Calculated properties

compound & space group & functional & result \\
\hline
CsTlUBr6 & P-31c, No. 163 & r²SCAN+U & U 5f orbital occupancy per atom 2.8; uranium 5f band centre (filled states only, valence band top at zero) -0.76 eV; Br 4p orbital occupancy per atom 5.4; bromine 4p band centre (filled states only, valence band top at zero) -1.82 eV \\
LaPtIn4 & Cmcm, No. 63 & r2SCAN & In 5s orbital occupancy per atom 1.1; In 5s-band center vs. EF (occupied states) -5.73 eV; In 5p orbital occupancy per atom 2.0; In 5p-band center vs. EF (occupied states) -3.23 eV \\